Simulation summary

When a surface Ru atom (bonded to 2 H and 9 Ru; level with the adsorbate-free surface's top heavy atom) beside reacted ClF3 (split into ClF2 (on Ru) and F (on Ru)) on Ru(0001) slab with H adatoms in threefold fcc sites at full monolayer coverage (adsorbed at an areal density of 0.99/nm²) is calculated with RPBE ΔSCF on r2SCAN+rVV10 geometries (remark: its lab check passed, but had no case like this; other products may be lower), the Ru 3d5/2 core-level binding energy relative to EF (calibrated against one experimental peak) is 279.72 eV and the ΔBE(Ru 3d5/2) vs. the substrate peak is -0.27 eV.